Computed values

Compound  Symmetry  Functional  Result
Hf2CuAs3  P-4m2  r2SCAN meta-GGA  mean Bader basin volume (Hf) 13.4 Å³; mean Bader basin volume (Cu) 14.1 Å³; mean Bader basin volume (As) 22.4 Å³
FePd5Zn4  P4/mmm, #123  r2SCAN meta-GGA  mean Bader basin volume (Fe) 10.9 Å³; mean Bader basin volume (Pd) 16.7 Å³; mean Bader basin volume (Zn) 11.2 Å³
TlMoH2Cl8  P-1, #2  r2SCAN+U+rVV10  mean Bader basin volume (Tl) 30.4 Å³; mean Bader basin volume (Mo) 11.2 Å³; mean Bader basin volume (H) 3.4 Å³; mean Bader basin volume (Cl) 28.1 Å³
Hf2RhAs  P21/m, #11  r2SCAN meta-GGA  mean Bader basin volume (Hf) 14.3 Å³; mean Bader basin volume (Rh) 22.9 Å³; mean Bader basin volume (As) 22.2 Å³
Zr4AuAs  P4/mcc, #124  r2SCAN meta-GGA  mean Bader basin volume (Zr) 18.9 Å³; mean Bader basin volume (Au) 25.0 Å³; mean Bader basin volume (As) 22.4 Å³
AlTi2V2S8  Imm2  r2SCAN meta-GGA  mean Bader basin volume (Al) 5.5 Å³; mean Bader basin volume (Ti) 9.0 Å³; mean Bader basin volume (V) 9.8 Å³; mean Bader basin volume (S) 25.1 Å³
MgWRh6  P4/mmm  r2SCAN meta-GGA  mean Bader basin volume (Mg) 5.0 Å³; mean Bader basin volume (W) 12.8 Å³; mean Bader basin volume (Rh) 15.9 Å³
PrRh2Ge2  I4/mmm  r2SCAN meta-GGA  mean Bader basin volume (Pr) 19.9 Å³; mean Bader basin volume (Rh) 18.7 Å³; mean Bader basin volume (Ge) 17.1 Å³
Ba4Cd3Tl  I4/mmm, #139  r2SCAN meta-GGA  mean Bader basin volume (Ba) 32.1 Å³; mean Bader basin volume (Cd) 43.1 Å³; mean Bader basin volume (Tl) 47.4 Å³
La2Rh4CuSn3  P-4m2  r2SCAN meta-GGA  mean Bader basin volume (La) 22.2 Å³; mean Bader basin volume (Rh) 22.0 Å³; mean Bader basin volume (Cu) 15.2 Å³; mean Bader basin volume (Sn) 20.5 Å³
Sr3Sn2Bi4  C2/c  r2SCAN+rVV10  mean Bader basin volume (Sr) 22.1 Å³; mean Bader basin volume (Sn) 38.5 Å³; mean Bader basin volume (Bi) 45.1 Å³
SrCuO2(O2)  P-1, #2  r2SCAN meta-GGA  mean Bader basin volume (Sr) 17.4 Å³; mean Bader basin volume (Cu) 9.9 Å³; mean Bader basin volume (O) 13.0 Å³
La4RuSb  P21/m, #11  r2SCAN meta-GGA  mean Bader basin volume (La) 29.0 Å³; mean Bader basin volume (Ru) 33.3 Å³; mean Bader basin volume (Sb) 43.5 Å³
Hf2Al3Ge3  P-4m2  r2SCAN meta-GGA  mean Bader basin volume (Hf) 15.0 Å³; mean Bader basin volume (Al) 13.4 Å³; mean Bader basin volume (Ge) 22.0 Å³
Ba5Zn5Ga2  C2/m, #12  r2SCAN meta-GGA  mean Bader basin volume (Ba) 32.5 Å³; mean Bader basin volume (Zn) 35.0 Å³; mean Bader basin volume (Ga) 29.8 Å³
GdTcSi  P4/nmm, #129  r2SCAN meta-GGA  mean Bader basin volume (Gd) 20.1 Å³; mean Bader basin volume (Tc) 19.1 Å³; mean Bader basin volume (Si) 21.4 Å³
AgNb2Te4  Pm, #6  r2SCAN+rVV10  mean Bader basin volume (Ag) 23.2 Å³; mean Bader basin volume (Nb) 15.8 Å³; mean Bader basin volume (Te) 31.6 Å³
Ba2Zn3In2  C2/m, #12  r2SCAN meta-GGA  mean Bader basin volume (Ba) 31.7 Å³; mean Bader basin volume (Zn) 24.4 Å³; mean Bader basin volume (In) 35.7 Å³
Sn4(PO4)3  R3c, #161  r2SCAN meta-GGA  mean Bader basin volume (Sn) 25.9 Å³; mean Bader basin volume (P) 2.8 Å³; mean Bader basin volume (O) 17.2 Å³
C12H9N5PtS2  P-1, #2  r2SCAN+rVV10  mean Bader basin volume (Pt) 21.4 Å³; mean Bader basin volume (C) 10.3 Å³; mean Bader basin volume (N) 16.2 Å³; mean Bader basin volume (H) 5.7 Å³; mean Bader basin volume (S) 25.7 Å³
Cr5B6  Cmmm  r2SCAN meta-GGA  mean Bader basin volume (Cr) 8.6 Å³; mean Bader basin volume (B) 7.7 Å³
YIn7  Fm-3m, #225  r2SCAN meta-GGA  mean Bader basin volume (Y) 18.0 Å³; mean Bader basin volume (In) 26.8 Å³
Fe8Co  I4/mmm, #139  r2SCAN meta-GGA  mean Bader basin volume (Fe) 11.6 Å³; mean Bader basin volume (Co) 12.0 Å³
GeF2  P212121  r2SCAN+rVV10  mean Bader basin volume (Ge) 17.4 Å³; mean Bader basin volume (F) 14.2 Å³